With DFT (r2SCAN), we obtain for Zr2Pd8Si (Immm) a ρλ along the worst axis of 52.1 ×10⁻¹⁶ Ω m². Calculations on hexagonal Zr3Cu4P2 (No. 189) with DFT (r2SCAN) yield a ρλ along the worst axis of 39.8 ×10⁻¹⁶ Ω m². Calculations on monoclinic AgPtTe4 (No. 10) with r2SCAN+rVV10 yield a ρλ along the worst axis of 29.0 ×10⁻¹⁶ Ω m². With DFT (r2SCAN), we obtain for tetragonal YZrAs (No. 129) a ρλ along the worst axis of 43.0 ×10⁻¹⁶ Ω m² and a charge-current spin polarization Pj of 27 %. Calculations on orthorhombic Sc2Ni2Si (No. 71) with DFT (r2SCAN) yield a ρλ along the worst axis of 24.9 ×10⁻¹⁶ Ω m². With DFT (r2SCAN), we obtain for monoclinic HfPd2Au6 (No. 12) a ρλ along the worst axis of 18.4 ×10⁻¹⁶ Ω m². Calculations on rhombohedral SrRh6Ga12 (No. 166) with DFT (r2SCAN) yield a ρλ along the worst axis of 28.3 ×10⁻¹⁶ Ω m². With r2SCAN+rVV10, we obtain for monoclinic NbPtSe4 (No. 8) a ρλ along the worst axis of 101 ×10⁻¹⁶ Ω m². Calculations on tetragonal ThV2Si2C (No. 123) with DFT (r2SCAN) yield a ρλ along the worst axis of 43.2 ×10⁻¹⁶ Ω m². With DFT (r2SCAN), we obtain for tetragonal Zr2AuZn (No. 123) a ρλ along the worst axis of 12.6 ×10⁻¹⁶ Ω m². With DFT (r2SCAN), we obtain for monoclinic V8GaC4 (No. 12) a ρλ along the worst axis of 28.5 ×10⁻¹⁶ Ω m². With r2SCAN+rVV10, we obtain for tetragonal AgIn2Te4 (No. 82) a ρλ along the worst axis of 29.2 ×10⁻¹⁶ Ω m². With DFT (r2SCAN), we obtain for TiPd8Zn2 (Immm) a ρλ along the worst axis of 22.7 ×10⁻¹⁶ Ω m². With DFT (r2SCAN), we obtain for monoclinic Ti8VBi2 (No. 12) a ρλ along the worst axis of 58.9 ×10⁻¹⁶ Ω m². With DFT (r2SCAN), we obtain for Zn2Ga3Al (Cmmm) a ρλ along the worst axis of 6.25 ×10⁻¹⁶ Ω m². With DFT (r2SCAN), we obtain for La2ZrNi9 (R-3m) a ρλ along the worst axis of 19.6 ×10⁻¹⁶ Ω m². With DFT (r2SCAN), we obtain for Li2CePaSe4 (P2/m) a ρλ along the worst axis of 185 ×10⁻¹⁶ Ω m² and a charge-current spin polarization Pj of 91 %. Calculations on Sc3Au4Ga4 (Immm) with DFT (r2SCAN) yield a ρλ along the worst axis of 45.9 ×10⁻¹⁶ Ω m². Calculations on rhombohedral Cu6RhF12 (No. 148) with r2SCAN+U yield a ρλ along the worst axis of 264 ×10⁻¹⁶ Ω m² and a charge-current spin polarization Pj of -100 %. Calculations on tetragonal Hf3Cu4Sn4 (No. 121) with DFT (r2SCAN) yield a ρλ along the worst axis of 820 ×10⁻¹⁶ Ω m². With DFT (r2SCAN), we obtain for rhombohedral Y3Pd2Zn7 (No. 166) a ρλ along the worst axis of 15.1 ×10⁻¹⁶ Ω m². With DFT (r2SCAN), we obtain for TiTa2 (P42/mnm) a ρλ along the worst axis of 26.5 ×10⁻¹⁶ Ω m². Calculations on monoclinic RuRhSi2 (No. 8) with DFT (r2SCAN) yield a ρλ along the worst axis of 31.4 ×10⁻¹⁶ Ω m². Calculations on trigonal HfMn8Al3 (No. 156) with DFT (r2SCAN) yield a ρλ along the worst axis of 42.5 ×10⁻¹⁶ Ω m². With DFT (r2SCAN), we obtain for tetragonal Sc4MnPt5 (No. 123) a ρλ along the worst axis of 11.5 ×10⁻¹⁶ Ω m² and a charge-current spin polarization Pj of -12 %. With DFT (r2SCAN), we obtain for orthorhombic VRh2Ir (No. 38) a ρλ along the worst axis of 11.9 ×10⁻¹⁶ Ω m². With DFT (r2SCAN), we obtain for orthorhombic Sc2PdB6 (No. 55) a ρλ along the worst axis of 36.4 ×10⁻¹⁶ Ω m². Calculations on rhombohedral BaSrCuGe (No. 160) with r2SCAN+rVV10 yield a ρλ along the worst axis of 73.5 ×10⁻¹⁶ Ω m². Calculations on tetragonal ScAu8 (No. 139) with DFT (r2SCAN) yield a ρλ along the worst axis of 14.2 ×10⁻¹⁶ Ω m². Calculations on monoclinic Y6SnGe2S3 (No. 12) with DFT (r2SCAN) yield a ρλ along the worst axis of 62.9 ×10⁻¹⁶ Ω m². With DFT (r2SCAN), we obtain for tetragonal CrNi14Zn (No. 123) a ρλ along the worst axis of 11.5 ×10⁻¹⁶ Ω m² and a charge-current spin polarization Pj of 19 %. With DFT (r2SCAN), we obtain for rhombohedral CaAu4Ga2Al (No. 166) a ρλ along the worst axis of 36.2 ×10⁻¹⁶ Ω m².